Simulation summary

Compound	Symmetry	System	Functional	Remark	Result
cubic Y2O3	Ia-3	Sb on Y's site, on the Y site with 6 O neighbours at a mean 2.28 Å, net spin 0 μB at charge 0 and 1 μB at charge -1, in a metastable form at charge 0	DFT (r2SCAN)	one charge is never the lowest (negative U); this method missed its lab check	E(-1/0) - E_VBM 3.80 eV; E_CBM - E(-1/0) 0.87 eV
gaseous TaCl3(OH)	-	name: trichloro(hydroxo)tantalum	binary-encounter-Bethe (BEB) theory on G0W0 levels//ωB97X-D3(BJ)	not checked against measurements	total electron impact ionisation cross-section at 8 eV 0.0671 Å²; total electron impact ionisation cross-section at 10 eV 0.299 Å²; total electron impact ionisation cross-section at 12 eV 0.547 Å²; total electron impact ionisation cross-section at 15 eV 2.68 Å²; total electron impact ionisation cross-section at 20 eV 6.80 Å²; total electron impact ionisation cross-section at 30 eV 12.1 Å²
reaction CH₂CCH* + O* → CHCCH* + OH* on the Rh(100) surface	-	-	harmonic transition-state theory on optB88-vdW//rev-vdW-DF2	the same calculation in rev-vdW-DF2 missed its lab check on barriers	log10(kf/s⁻¹) at 200 °C, per site at unit coverages 2.4; log10(kf/s⁻¹) at 300 °C, per site at unit coverages 4.2; log10(kf/s⁻¹) at 400 °C, per site at unit coverages 5.5; log10 of the backward rate constant in site⁻¹ s⁻¹ at 300 °C and unit coverages 5.9
Mo (bcc) sigma-5 (310)[001] symmetric tilt boundary containing La	-	Mo substitutional site, 1.2 Å off the boundary plane, 1 solute/0.78 nm²	DFT (r2SCAN)	this method missed its lab check	impurity segregation energy with respect to the substitutional position in bulk Mo (negative = attractive) -1.29 eV
alpha-quartz SiO2	P3221	Ge on Si's site next to interstitial Na, net spin 0 μB at charge +1 and 1 μB at charge 0, in a metastable form at charge +1	DFT (r2SCAN)	one charge is never the lowest (negative U); such energies were too low in their lab check	vertical optical ionization energy, electron to the conduction band, initial charge state 0 4.67 eV; photon energy of vertical emission on hole capture at charge 0, if radiative 1.94 eV
Ga₂O₃ in the amorphous phase	-	O atom (neighbours Ga at 1.83 Å (which has 4 O), Ga at 1.93 Å (5 O), Ga at 1.97 Å (4 O); 3.03 Å from the defect) at an O vacancy (charge 0; the missing O was bonded to 3 Ga; nearest metals Ga at 1.4 Å, Ga at 1.7 Å, Ga at 2.3 Å, Ga at 3.3 Å and Ga at 3.4 Å), 1 eV line broadening, absolute energy scale set by the measured peak of ZnO	r2SCAN with half a core hole	such values missed their lab check; a learned potential made the glass; includes a lasting rearrangement of the glass	O K-edge absorption threshold (taken at a cross-section of 0.25 Mb) 532.68 eV; O K-edge XAS intensity-weighted average energy (IWAE, 528–548 eV) 539.24 eV; O K-edge absorption peak energy (single peak) 538.4 eV
a-InGaZnO (In:Ga:Zn = 1:1:4)	-	O atom (neighbours Zn at 1.93 Å (which has 3 O), Zn at 1.96 Å (4 O), Zn at 1.97 Å (4 O), Zn at 2.13 Å (5 O); 2.8 Å from the defect) at an O vacancy holding two H (charge 0; as two H on metals; the missing O was bonded to 1 In, 1 Ga and 2 Zn; nearest metals Ga at 1.8 Å, Zn at 2.1 Å, In at 2.4 Å, Zn at 2.6 Å and Ga at 3.3 Å)	HSE06 on r2SCAN geometries	such values missed their lab check; a learned potential made the glass	¹⁷O C_Q 2.95 MHz; asymmetry parameter of the nuclear quadrupole interaction 0.46
hydroxyl-covered anatase TiO₂(001) with a terminal OH density of 4.7 × 10¹⁴ cm⁻²	-	C atom (bonded to O and 2 C; one of 2 alike) of intact adsorbed acetylacetone (enol), surface coverage 0.78 nm⁻²	r2SCAN on r2SCAN+rVV10 geometries	the real surface's full reconstruction is left out	Bader charge on C in the ground state 0.74 e; initial-state ΔBE(C 1s) range across like atoms (max − min) 0.07 eV